Computed values

Task: estimate the optB86b-vdW result for a 2D sheet of CdBr2 (space group R-3m, no. 166) (2 monolayers).
Answer: calculated band gap 3.01 eV

Task: estimate the DFT (PBEsol) result for Cu2HgGeTe2S2 (space group Fmm2, no. 42).
Answer: 589 nm reflectivity 34.44 %, refractive index n (λ = 589 nm) 3.247, Im(ñ) at 589 nm 1.332, refractive index n (λ = 193 nm) 1.691 and Im(ñ) at 193 nm 1.980

Q: What does DFT (PBEsol) give for a (0 1 0)-oriented Hf3Pd2NiGaAl2 surface (space group Amm2, no. 38) (thickness t = 12.2 Å)?
A: The calculated band gap is 0.00 eV.

Task: estimate the DFT (PBEsol) result for gallium replacing boron (Ga_B) (next to 1 B and 8 Fe) in Fe6B2Ge (space group Immm, no. 71) (site fraction 1/8).
Answer: average DOS within approximately ±0.4 eV of the Fermi level 0.916 states/eV per atom, spin polarisation near the Fermi level -32.81 %, total spin moment per cell 41.12 μB and highest spin moment of any atom 2.141 μB

Task: estimate the MS-PBEl result for a neutral Sb-on-P antisite in Ti4C2SbP (space group P-6m2) (32-atom cell, from the pure elements) (remark: doubtful: it includes the strain energy of another functional's geometry).
Answer: formation energy E_f 2.15 eV

Q: What does DFT-LDA give for a (1 1 0)-oriented Y4RuCu3 surface (space group P4/mmm, no. 123) (thickness t = 4.8 Å) (remark: doubtful: it includes the strain energy of another functional's geometry)?
A: The surface energy per unit area is 1.41 J m⁻².

Task: estimate the r2SCAN meta-GGA result for a (1 0 1)-oriented Hf4GeSi surface (space group P4/mcc, no. 124) (thickness t = 6.1 Å).
Answer: avg. NN distance rNN 2.720 Å, vertical distance between the film's topmost and bottommost nuclei 4.557 Å and minimum nearest-neighbour distance 2.653 Å

Task: estimate the r2SCAN+SOC result for a (0 0 1)-oriented LuPtAl surface (space group Pnma, no. 62) (thickness t = 11.5 Å).
Answer: average DOS within approximately ±0.2 eV of the Fermi level 0.575 states/eV per atom

Task: estimate the DFT-LDA result for aluminum replacing germanium (Al_Ge) (3-fold site) in ZrGe2N4 (space group R3m, no. 160) (site fraction 1/8) (remark: doubtful: it includes the strain energy of another functional's geometry).
Answer: substitutional energy -1.38 eV

Task: estimate the HSE12s result for a (1 0 0)-oriented MnAg3S4 surface (space group I-42m, no. 121) (thickness t = 8.4 Å).
Answer: calculated band gap 0.00 eV

Task: estimate the MACE-MPA-0 (machine-learned potential) result for Sr2AgPdNi7Au (space group P-6m2).
Answer: elastic stiffness constant C44 49.92 GPa, maximum zone-centre phonon frequency ω_max of the modelled cell 242.2 cm⁻¹, mixing energy relative to Sr2AgPdAu8 and Sr2AgPdNi8 in the P-6m2 structure 13.42 meV atom⁻¹, Poisson's ratio (Voigt–Reuss–Hill average) 0.291, longitudinal sound speed in the polycrystalline material 4.389 km s⁻¹ and transverse acoustic velocity vT in polycrystalline form 2.384 km s⁻¹

Task: estimate the r2SCAN+D3(BJ)-ATM result for a (11-20)-oriented InAl3As2Sb2 surface (space group R3m, no. 160) (thickness t = 4.3 Å).
Answer: E_vac − E_VBM 5.49 eV

Q: What does r2SCAN+rVV10 give for a (1 0 0)-oriented Fe6Ga2Al surface (space group C2/m, no. 12) (thickness t = 3.9 Å) (remark: doubtful: the cells may differ in a second way, such as a distortion that only some of them made, so their differences needn't come from the stated change)?
A: The work function φ is 3.96 eV.

Task: estimate the optB86b-vdW result for Bi substituting for Cr in TaCr2 (space group Fd-3m) (1 in 16).
Answer: average DOS within approximately ±0.4 eV of the Fermi level 0.981 states/eV per atom

Q: What does WC give for a (1 0 0)-oriented TiVC surface (space group I-4m2, no. 119) (thickness t = 4.1 Å)?
A: The average DOS within approximately ±0.2 eV of the Fermi level is 0.688 states/eV per atom.

Q: What does r2SCAN meta-GGA give for a (1 0 0)-oriented LaIrGa3 surface (space group I4mm, no. 107) (thickness t = 8.6 Å)?
A: The avg. NN distance rNN is 2.603 Å, the vertical distance between the film's topmost and bottommost nuclei is 6.884 Å and the minimum nearest-neighbour distance is 2.464 Å.

Task: estimate the r2SCAN+rVV10 result for arsenic replacing sulfur (As_S) (site 1 of 3) in Ti3InS6 (space group P-3m1, no. 164) (site fraction 1/18).
Answer: average DOS within approximately ±0.4 eV of the Fermi level 0.333 states/eV per atom

Q: What does HSE06 hybrid DFT give for a neutral platinum-site vacancy (V_Pt) (site 2 of 4) in Sc2TiPt9 (space group P4/mmm, no. 123) (periodic cell with 24 atoms)?
A: The average DOS within approximately ±0.4 eV of the Fermi level is 0.400 states/eV per atom.

Q: What does HSE06 hybrid DFT give for a (11-20)-oriented slab of BaSrCuGe (ca. 9 Å thick, in the ordered crystal's own setting, outermost Ba sites occupied by Li)?
A: The average DOS within approximately ±0.2 eV of the Fermi level is 0.345 states/eV per atom, the spin polarisation near the Fermi level is 4.52 % and the highest spin moment of any atom is 0.024 μB.

Task: estimate the HSE06 hybrid DFT result for cadmium replacing magnesium (Cd_Mg) in Ba3Mg2Al7 (space group C2/m, no. 12) (site fraction 1/6).
Answer: average DOS within approximately ±0.4 eV of the Fermi level 0.368 states/eV per atom

Task: estimate the r2SCAN meta-GGA result for a (0 1 0)-oriented ScZr2Au6 surface (space group C2/m, no. 12) (thickness t = 23.0 Å).
Answer: avg. NN distance rNN 2.872 Å, vertical distance between the film's topmost and bottommost nuclei 20.57 Å and minimum nearest-neighbour distance 2.852 Å

Task: estimate the HSEsol result for a neutral selenium-site vacancy (V_Se) (next to 3 Hg and 1 Mg) in MgHgSe2 (space group Pmn2_1, no. 31) (periodic cell with 32 atoms).
Answer: calculated maximum gap around the Fermi energy 1.760 eV and calculated energy separation between the highest filled and lowest empty states 1.760 eV

Task: estimate the r2SCAN+D4 result for a (0 1 0)-oriented KAsF6 surface (space group C2/m, no. 12) (thickness t = 15.4 Å).
Answer: CBM depth below vacuum 3.37 eV

Task: estimate the DFT-LDA result for carbon replacing nitrogen (C_N) (site 1 of 4) in Ba2TaN3 (space group C2/c, no. 15) (site fraction 1/12).
Answer: calculated maximum gap around the Fermi energy 1.415 eV and calculated energy separation between the highest filled and lowest empty states 0.016 eV